| formula | symmetry | case | functional | remark | result |
|---|---|---|---|---|---|
| Ta5Mo4 | I4/mmm | - | hybrid DFT (HSE06) | - | density of states within about 0.2 eV of the Fermi level 0.566 states/eV per atom |
| IrPt | P4/nmm | - | vdW-DF | - | density of states within about 0.2 eV of the Fermi level 1.130 states/eV per atom; mean Fermi velocity 4.416 10⁵ m/s |
| SrPdNiSb2 | P4/nmm | (100) surface, 4.5 Å film | DFT (r2SCAN) | - | density of states within about 0.2 eV of the Fermi level 0.653 states/eV per atom |
| (001) BaCuGa2 surface | Cmcm | film thickness 3.5 Å | DFT (r2SCAN) | - | density of states within about 0.2 eV of the Fermi level 0.899 states/eV per atom |
| Ti5In2Sn | I4/mmm | (100) surface, 4.1 Å film | DFT (LDA) | - | density of states within about 0.2 eV of the Fermi level 1.605 states/eV per atom |
| Cr4Fe5 | I4/mmm | (110) surface, 11.8 Å film | DFT (PBEsol) | - | density of states within about 0.2 eV of the Fermi level 1.055 states/eV per atom; spin polarisation near the Fermi level 3.52 %; largest spin moment on one atom 2.418 μB |
| Ag2AlY3 | P4/mmm | - | DFT (LDA) | - | density of states within about 0.2 eV of the Fermi level 0.717 states/eV per atom |
| (100) BaGePdSi2 surface | I4mm | film thickness 4.4 Å | hybrid DFT (HSE06) | doubtful | density of states within about 0.2 eV of the Fermi level 0.399 states/eV per atom |
| V2W5 | - | (001)-oriented film, film thickness ~14 Å, {310}-oriented with respect to the parent cubic axes, Cr in place of the outermost W | DFT (PBEsol) | - | density of states within about 0.2 eV of the Fermi level 0.774 states/eV per atom; spin polarisation near the Fermi level -3.16 %; largest spin moment on one atom 1.232 μB |
| (001) Ag4Al7 surface | C2/m | film thickness 13.1 Å | hybrid DFT (HSE06) | - | density of states within about 0.2 eV of the Fermi level 0.306 states/eV per atom |
| (110) Fe5Ni2PdPt2 surface | Pmmm | film thickness 8.5 Å | HSE12s | doubtful: the cells may be in different spin or electronic states, so their differences needn't come from the stated change | density of states within about 0.2 eV of the Fermi level 0.294 states/eV per atom; spin polarisation near the Fermi level -23.67 %; largest spin moment on one atom 3.609 μB |
| (11-20) Ir surface | R-3m | film thickness 10.8 Å | hybrid DFT (HSE06) | - | density of states within about 0.2 eV of the Fermi level 0.829 states/eV per atom |
| (001) CuNi surface | C2/m | film thickness 4.2 Å | DFT (PBEsol) | - | density of states within about 0.2 eV of the Fermi level 1.344 states/eV per atom; largest spin moment on one atom 0.370 μB |
| L21 AlMn2Ti | - | - | PBEsol+SOC | doubtful | density of states within about 0.2 eV of the Fermi level 0.588 states/eV per atom; largest spin moment on one atom 1.829 μB; largest orbital moment on one atom, in size 0.028 μB |
| VMo2 | C2/m | (001) surface, 4.4 Å film | DFT (PBEsol) | - | density of states within about 0.2 eV of the Fermi level 1.387 states/eV per atom |
| (001) Mo8TaW3 surface | Immm | film thickness 4.7 Å | MS-B86bl | doubtful | density of states within about 0.2 eV of the Fermi level 1.837 states/eV per atom |